Computed values

CrSeI (No. 59), free-standing 2D crystal, 1 layer by r²SCAN → IP 5.86 eV
AcLaS4, slab model of the (010) surface, about 8 Å thick (on the ordered crystal's own axes), with Lu for the outermost Ac by GGA-PBEsol → IP 4.68 eV
NaO2Cl (No. 15), (110) slab, 12.9 Å film by r2SCAN+rVV10 → IP 5.08 eV
InAlBP3 (No. 156), (11-20) slab, 7.4 Å film by DFT-LDA → IP 5.43 eV
Pb2CdTe3 (No. 164), (11-20) slab, 11.1 Å film by TASK → IP 4.86 eV
Ba2Cu2O3 (C2/m), (100) surface, 12.9 Å film by r2SCAN+D4 → IP 3.46 eV
MgO (P63mc), (11-20) surface, 4.9 Å film by DFT-LDA → IP 5.63 eV [measured: MgO (Fm-3m): ionisation energy 6.7 eV (MIES)]
TiSnPtS6 (No. 146), free-standing 2D crystal, 4 layers by r2SCAN+D3(BJ) (remark: doubtful: the cells may differ in a second way, such as a distortion that only some of them made, so their differences needn't come from the stated change) → IP 6.61 eV
UO2F2, Se(F) in a sheet, 1 in 14 by r²SCAN (remark: doubtful: the result may have an error that comes from the set-up or the analysis) → IP 8.02 eV
CrBr2 (P42/mnm), (001) surface, 9.4 Å film by PBEsol+U → IP 5.81 eV
KTaN2 (No. 122), (110) slab, 4.1 Å film by HSE → IP 4.17 eV
WMoS3Se (Pmc21), sheet, 1 layer by DFT-LDA (remark: doubtful) → IP 6.10 eV
Cu2CdGeS3Se (No. 8), (010) slab, 11.7 Å film by HSE → IP 6.28 eV
BaSrTe2 (No. 123), (110) slab, 17.0 Å film by DFT-LDA → IP 4.58 eV
CuV2F12, O(F) (site 6 of 6) in a sheet, 8.33% O by r2SCAN+rVV10 (remark: doubtful) → IP 8.88 eV
CsVO3 (No. 57), (010) slab, 6.1 Å film by HSEsol → IP 7.03 eV
CsZnAs (No. 187), (11-20) slab, 8.4 Å film by HSE → IP 3.60 eV
CsK2OsO4 (No. 119), (100) slab, 6.4 Å film by r²SCAN → IP 2.76 eV
Sn3Te2S4, free-standing 2D crystal by PBEsol+D3(BJ) → IP 5.84 eV
CaLaPTe (No. 160), (11-20) slab, 10.8 Å film by mBEEF → IP 4.20 eV
N2SI2 (P21/c), sheet, 2 layers by r2SCAN+D3(BJ) → IP 5.73 eV
RbAgHgTe2 (C2/m), (100) surface, 13.7 Å film by HSE → IP 4.36 eV
VOF3 (No. 36), free-standing 2D crystal, 2 layers by rVV10 → IP 9.95 eV
MgZnSe2 (No. 33), (010) slab, 8.2 Å film by optB88-vdW → IP 6.32 eV
Cu2InAlTe4 (I-42m), (100) surface, 6.1 Å film by HSE → IP 5.20 eV
SrCa4O5 (No. 12), (010) slab, 6.8 Å film by r2SCAN+D3(BJ)-ATM → IP 3.66 eV
CdHg4S2Se3 (Imm2), (100) surface, 8.5 Å film by r²SCAN → IP 5.69 eV
Zn2CdS3 (No. 36), (110) slab, 17.5 Å film by r²SCAN → IP 6.25 eV
RbHgBr3 (C2/m), (001) surface, 5.1 Å film by GGA-PBEsol → IP 6.63 eV
Al2O3 (No. 14), (001) slab, 5.0 Å film by BLYP → IP 6.76 eV
Ga4SeS3 (No. 12), free-standing 2D crystal, 2 layers by r2SCAN+D3(BJ)-ATM → IP 6.00 eV
SrCaAg2As2 (No. 164), (11-20) slab, 6.7 Å film by HISS → IP 4.38 eV